Mg1 S3 Sr2 in P-3m1 by r2SCAN → E_f -2.15 eV per atom
Ag5Cu4 in P31m by r2SCAN → E_f 0.12 eV per atom
O5 Ti1 W1 in Cm by r2SCAN → E_f -2.65 eV per atom
AgSbGa2S5 in P3m1 by PET-OMat-S+D3(BJ) (machine-learned potential) → E_f -0.47 eV per atom
Sr5SnS6 in C2/m by r2SCAN → E_f -2.11 eV per atom
Ti2Pt2GaSb in I-42d by WC (remark: doubtful: it includes the strain energy of another functional's geometry) → E_f -0.79 eV per atom
Ti5 W1 Zn2 in I4/mmm by BLYP (remark: doubtful: it includes the strain energy of another functional's geometry) → E_f -0.11 eV per atom
Hf2 P1 Se1 in R3m by PET-OMat-S (machine-learned potential) → E_f -1.17 eV per atom
C6 Nb2 Sc3 Ta1 in C2/m by r²SCAN+SOC (remark: doubtful: it includes the strain energy of another functional's geometry) → E_f -0.84 eV per atom
Cd2 Po1 S1 in I-42d by HSE06 → E_f -0.57 eV per atom
As4 Ga3 In5 P4 in Cm by LAK (remark: doubtful: it includes the strain energy of another functional's geometry) → E_f -0.44 eV per atom
Co4 Ge1 Si1 Sn2 Zn4 in Imm2 by MS-B86bl (remark: doubtful: it includes the strain energy of another functional's geometry) → E_f -0.05 eV per atom